Simulation summary

triclinic Ag₇Cu₂ (P1̄)
functional: HSE
remark: doubtful: it includes the strain energy of another functional's geometry
formation energy: 0.07 eV per atom

monoclinic AgCuAlGaSe₄ (Pm)
functional: GGA-PBEsol
formation energy: -0.47 eV per atom

Sc7Co2S2 (Imm2)
functional: PET-OMat-S (machine-learned potential)
formation energy: -0.84 eV per atom

monoclinic ZrTiSb₂ (P2₁)
functional: DFT-LDA
remark: doubtful: it includes the strain energy of another functional's geometry
formation energy: -0.65 eV per atom